amorphous In-Zn-O with In:Zn = 1:1, In atom (bonded to 5 O; to 6 O without the defect; 2.31 Å from the defect) at an O vacancy (charge 0; the missing O was bonded to 3 In; nearest metals In at 2.0 Å, In at 2.3 Å, In at 2.6 Å, Zn at 3.2 Å and Zn at 3.3 Å) | DFT-r2SCAN (remark: not checked against measurements; a learned potential made the glass; it may ionize in a larger cell; with the core hole its sign may differ) | initial-state In 1s core-level binding energy shift relative to the In average in the defect-free film: 0.18 eV | In 1s binding energy shift in the initial-state approximation, relative to the same atom without the defect: 0.51 eV
cassiterite (SnO$_{2}$), Hg$_{\mathrm{Sn}}$ defect, charge -1, spin 1/2, about C2h symmetry, nucleus: Sn with 6 O at 2.03 to 2.08 Å, 3.74 Å from the atom with the most spin, mean of 4 alike | r2SCAN on HSE06 geometries (remark: rough, as it's sensitive to the k-mesh; the isotropic part lacks core polarization) | Fermi contact term of the ¹¹⁹Sn hyperfine interaction: 14.9 MHz | anisotropic part (A∥ − a)/2 of the ¹¹⁹Sn hyperfine interaction: -4.35 MHz
orthorhombic TiSi$_{2}$ in Fddd, random distribution of Ru on the Ti sublattice, Ti-site fraction 36%, overall site fraction 11.9/100 | DFT-PBEsol | ρ: 5.12 g cm⁻³ | volumetric strain with respect to the ideal crystal with an equal number of sites (error bar of at least 0.5 percentage points): -3.5 %
reaction Ru(C6H6)(tmm)* → Ru(C6H6)* + tmm* on Ru(0001) precovered with 10.1 H per nm², 1.59 nm² cell, tmm: trimethylenemethane | RPBE//rev-vdW-DF2 (remark: the barrier may be too high, as the path starts above the reactants' lowest state; the search may have missed a lower arrangement of the layer; the path may rise further; only an estimate, as no saddle converged; the reactant is unbound in this method, so this means little) | activation energy from the adsorbed reactant: 0.41 eV
amorphous phase of In-Ga-Zn-O with 1:4:1 cation stoichiometry, O atom (neighbours Ga at 1.84 Å (which has 4 O), Zn at 1.92 Å (4 O), In at 2.26 Å (5 O)), sample 5, generated by quenching, no defect introduced, smeared by 1 eV, energy axis anchored to the peak position measured for ZnO | r2SCAN with half a core hole (remark: not checked against measurements; a learned potential made the glass) | O K-edge XAS peak cross-section (1st of 2 peaks): 1.16 Mb | O K-edge XANES peak height (absolute cross section, 2nd of 2 peaks): 0.55 Mb
a bilayer of ZrSSe (S-Zr-Se from the bottom) on SnS2 in AbC BaC stacking, sites lettered from the bottom, anions in capitals, strained to a common lattice | rev-vdW-DF2 (remark: not checked against measurements) | VBM relative to the vacuum level above: -5.979 eV | conduction band minimum relative to the top vacuum level: -5.515 eV
bilayer of CdI$_{2}$-type ZnBr$_{2}$ on ZrS$_{2}$ with parallel layers in AbC/BcA stacking, site letters run upward, cations lowercase and anions uppercase, layers constrained to equal in-plane lattice constants | HSE06-D3(BJ) on r2SCAN+rVV10 geometries (remark: not checked against measurements; sensitive to the layer spacing, which this method didn't relax) | total energy relative to the AbC AbC-stacked bilayer: 13.56 meV per unit cell
SiO$_{2}$ on Si(001), model 2, Si dangling bond (backed by three Si, a model of the Pb1 centre) near the interface, 1.1 Å into the Si from interface 2, total charge 0, reaction: Si• + HF → Si-F + H | LC-ωPBE + transition-state theory with a kT/h prefactor (remark: one path at one site in one model; the released atom ends up bonded, not free; an end point may not be fully relaxed; the products have a lower arrangement; not checked against measurements) | log10 of the backward rate constant in s⁻¹, including ZPE correction, at 125 °C: -6.6 | log10 of the backward rate constant in s⁻¹, including ZPE correction, at 400 °C: 1.6
Ge(111) covered by 1 ML H (one per top Ge atom), etch step (*Ge)GeCl3 + Cl(g) → *Ge• + GeCl4(g) (Cl• breaking the last Ge-Ge back bond; once the site has reacted with 2 HCl), 1.25 nm² slab cell | r2SCAN+rVV10 (remark: without the halogen atom's spin-orbit coupling) | zero-point correction to the apparent activation barrier, measured from the separated reactants: 0.01 eV | change in zero-point energy on adsorption, before reaction: 0.01 eV
cubic WN in Pm-3m, Ca$_{\mathrm{W}}$ defect | DFT-r2SCAN (remark: not checked against measurements) | heat of solution of calcium (references: bulk Ca and bulk W): 2.51 eV
gas-phase dissociative ionization e⁻ + La(NH2)(NMe2)2 → La(NMe2)2⁺ + NH2 + 2 e⁻ | PBE0-D3(BJ)//ωB97X-D3(BJ) (remark: not checked against measurements) | thermochemical threshold E$_{th}$(0 K): 8.46 eV
HfZrO4 in Pc, S on O's site, polar orthorhombic phase, Hf and Zr in alternate (001) planes, charge +3, spin 1/2, on the O site with 2 Hf and 1 Zr at a mean 2.11 Å, about C1 symmetry, nucleus: O with 2 Hf at 2.01 to 2.14 Å and 2 Zr at 2.23 to 2.33 Å, 4.15 Å from the atom with the most spin | r2SCAN on HSE06 geometries (remark: this charge is never the stable one; in a test radical the isotropic part was over 25% off the all-electron value) | ¹⁷O isotropic hyperfine coupling constant: -5.42 MHz | uniaxial hyperfine constant b of the oxygen-17 nucleus (A∥ = a + 2b): -3.37 MHz
near-interfacial V_O defect with one F atom added, a-SiO$_{2}$ on a-InGaZnO$_{4}$, model #2, depth in a-InGaZnO$_{4}$ = 1.2 Å, relative to interface 1 | DFT-r2SCAN (remark: one site in one model; the defect moves or rebonds away from this site; a nearby site is lower; a lower state of another sort isn't counted; a lower structure may be missing; not checked against measurements) | F binding energy relative to interstitial F 7.0 Å into a-InGaZnO$_{4}$, positive if bound, E$_{F}$ at the VBM of a-InGaZnO$_{4}$: 2.32 eV
reaction Ni(CO)4* → Ni(CO)3* + CO* on Ni-terminated δ-Ni2Si(100) (axes b < a < c) precovered with 5.7 CH3 per nm², slab cell with a surface area of 1.05 nm² | rev-vdW-DF2 (remark: this method missed its lab check on clean surfaces' barriers; the layer rearranges into a higher form than its reference, and a lower one may exist; it may split as it lands; the saddle is mainly another motion than the bond's breaking) | activation energy from the adsorbed reactant: 0.37 eV
single Pt atom adsorbed on Au(111) at a biaxial strain of −1.5% | transition-state theory on RPBE with r2SCAN+rVV10's prefactor (remark: not checked against measurements) | adatom hop rate per path along the easy diffusion direction at 25 °C: 3.6e+10 s⁻¹ | adatom hop rate per path along the easy diffusion direction at 100 °C: 8.1e+10 s⁻¹
beta-Si3N4 in P63/m, Pd on Si's site, charge +1, spin 1/2, about Cs symmetry, nucleus: Si with 4 N at 1.71 to 1.75 Å, 3.13 Å from the atom with the most spin | PBEsol on HSE06 geometries (remark: the isotropic part lacks core polarization) | ²⁹Si isotropic hf coupling (A$_{xx}$ + A$_{yy}$ + A$_{zz}$)/3: -5.23 MHz | anisotropic part b of the silicon-29 hyperfine interaction (where A∥ = a + 2b): -1.18 MHz